DFT results

AgS (space group C2/c) / DFT (r2SCAN) / volume 20 Å³/atom
15R-ZnS (space group R3m) / Stillinger-Weber (force field) / energy relative to the P3m1 structure 0.00 meV/atom
Au$_2$SiSe$_3$ (space group Cc) / DFT (r2SCAN) (remark: without LO-TO splitting) / highest zone-center phonon 451 cm-1
InAlP$_2$ (space group P3m1) / DFT (PBEsol) / volume 23 Å³/atom
spinel CoCr2O4 (space group Fd-3m) / DFT (r2SCAN) (remark: not the ground state) / density 5.167 g/cm³ / mean distance to the nearest neighbour 1.979 Å / lattice constant a 8.356 Å / mean distance from the Cr site to its 6 nearest neighbours 2.000 Å [experiment: density = 5.2 g/cm³ (spinel, X-ray density), a = 8.34 Å (H1_1 (spinel type), diffraction)]
K$_2$TaSBr$_5$ (space group I4mm) / GW (G₀W₀@r2SCAN) / computed band gap 3.8 eV
IrPt2PdSi4 (space group Pm), -1.6% uniaxial strain along [001] / PET-OMAD-S (machine-learned potential) / energy relative to the unstrained cell 2.184 meV/atom / uniaxial stress, positive in tension -2.932 GPa
Cd7BeS7Se (space group R3m) / SevenNet-l3i5 (machine-learned potential) / lowest optical phonon at the zone centre (negative if imaginary) 18.76 cm⁻¹
La6AgAuO12 (space group C2/m), -1.5% biaxial strain in the (001) plane / hybrid DFT (HSE06) / volume 15 Å³/atom
Rh$_3$AgCu$_2$Al$_2$ (space group Pmmm) / hybrid DFT (HSE06) / volume 13 Å³/atom
Cs3TeO4F (space group I4/mcm) / DFT (PBEsol) / elastic constant C33 39.38 GPa / elastic constant C44 16.13 GPa / Poisson's ratio (Hill average) 0.275 / longitudinal speed of sound in a polycrystal 2.849 km/s / transverse speed of sound in a polycrystal 1.588 km/s / elastic Debye temperature 184.9 K
Sn$_4$Zn$_4$Te$_3$Se$_5$ (space group Cmm2), ordering with Cmm2 symmetry, 42% of pairs unlike / r2SCAN+rVV10 / formation energy -0.4 eV/atom
BaPdCuGa (space group R3m) / SevenNet-0 (machine-learned potential) / elastic constant C44 11.67 GPa / Poisson's ratio (Hill average) 0.345 / longitudinal speed of sound in a polycrystal 3.349 km/s / transverse speed of sound in a polycrystal 1.629 km/s / elastic Debye temperature 189.7 K
Y6Fe4AgAu (space group I4/mmm) / DFT (PBEsol) / formation energy -0.1 eV/atom
CdZnO$_2$ (space group I4$_1$/amd), at p = 2.5 GPa / DFT (r2SCAN) / lattice constant a 4.553 Å / lattice constant c 8.801 Å / density 7.637 g/cm³ / mean distance to the nearest neighbour 2.089 Å / shortest distance from O to its first shell of neighbours 2.025 Å / longest distance from O to its first shell of neighbours 2.376 Å
La2LuNiAl3Ge2 (space group Amm2), +3% uniaxial strain along [010] / DFT (r2SCAN) / lattice constant a 4.137 Å / lattice constant b 13.32 Å / lattice constant c 6.924 Å / density 6.419 g/cm³ / mean distance to the nearest neighbour 2.723 Å / shortest distance from Ni to its first shell of neighbours 2.595 Å
HfFeBC (space group P4/nmm), under biaxial strain of +4.5% in the (001) plane, other dimensions fixed / DFT (PBEsol) (remark: not the ground state) / energy relative to the unstrained cell 70.30 meV/atom / mean in-plane stress, positive in tension 21.61 GPa
Mo3TaSe8 (space group P-3m1) / rev-vdW-DF2 / volume 21 Å³/atom
SO2 (space group Aea2), +0.8% uniaxial strain along [100] / rev-vdW-DF2 / median energy of the optical transitions 8.476 eV / energy relative to the unstrained cell -0.024 meV/atom / uniaxial stress, positive in tension 0.110 GPa
Ta$_5$Mn$_4$Co (space group P4/mmm), at p = 16 GPa / DFT (LDA) / density of states within about 0.2 eV of the Fermi level 0.557 states/eV per atom / spin polarisation near the Fermi level 11.97 % / largest spin moment on one atom 0.692 μB
CIAs (space group Pmmn) / DD-r2SCANH / computed band gap 4.4 eV
Ti$_2$Nb$_2$MoNi (space group P4mm), (110) biaxial strain, ε = -1.5% / hybrid DFT (HSE06) / computed band gap 0.0 eV
Ag$_2$C$_3$S$_3$ (space group P-1), constrained to the Cu$_2$C$_3$S$_3$ lattice / BEEF-vdW / computed band gap 0.0 eV
Ca$_2$Ru$_3$O$_8$ (space group C2/m) / DFT (r2SCAN) / density of states within about 0.4 eV of the Fermi level 0.341 states/eV per atom / spin polarisation near the Fermi level -59.78 % / largest spin moment on one atom 1.282 μB